Simulation summary

With PET-OMat-S (machine-learned potential), we obtain for Ag1 Fe1 Sb1 in P4/nmm, #129 a formation energy of 0.1 eV/atom.
With DFT (LDA), we obtain for Mo2BSn in P63/mmc (remark: doubtful: it includes the strain energy of another functional's geometry) a formation energy of -0.1 eV/atom.
With DFT-PBEsol, we obtain for B8 Ca1 Nb2 Zr1 in Immm, #71 a formation energy of -0.8 eV/atom.
Calculations on VAg in P4/nmm with revTPSS (remark: doubtful: it includes the strain energy of another functional's geometry) yield a formation energy of 0.2 eV/atom.
Calculations on TiMo in Fd-3m with DFT-HSE06 yield a formation energy of 0.0 eV/atom.
With DFT-PBEsol, we obtain for Ni1 W1 in P4/mmm, #123 a formation energy of 0.1 eV/atom.
Calculations on NbSi in Cmcm with rMS-RPBEl yield a formation energy of -0.6 eV/atom.
With DFT (LDA), we obtain for Cd1 Pb2 S5 Sn2 in R-3m, #166 (remark: doubtful: it includes the strain energy of another functional's geometry) a formation energy of -0.5 eV/atom.
Calculations on Bi1 Ru1 V1 in F-43m, #216 with PET-MAD-S 1.6 (machine-learned potential) yield a formation energy of 0.1 eV/atom.
Calculations on Mo1 Si8 Ta1 W2 in Cmmm, #65 with optB86b-vdW yield a formation energy of -0.4 eV/atom.
Calculations on Ag2RuBr6 in Fm-3m with DFT (LDA) (remark: not the ground state; doubtful: it includes the strain energy of another functional's geometry) yield a formation energy of -0.2 eV/atom.
Calculations on Al1 In1 Se3 Te1 Zn1 in P1, #1 with DFT (LDA) yield a formation energy of -0.6 eV/atom.